First-principles data

compound & system & method & remark & C_Q (e²qQ/h) of ⁷¹Ga [MHz] \\
\hline
InGaZnO4 in the amorphous state & Ga atom (bonded to 4 O; 3.42 Å from the defect) at an O vacancy holding one H (charge +1; as H on metal; the missing O was bonded to 2 In and 1 Zn; nearest metals In at 2.1 Å, In at 2.1 Å, Zn at 2.3 Å, Ga at 2.9 Å and Zn at 3.1 Å) & LAK on r²SCAN geometries & such values missed their lab check; a learned potential made the glass; the structure isn't a minimum in HSE06 & -19.7 \\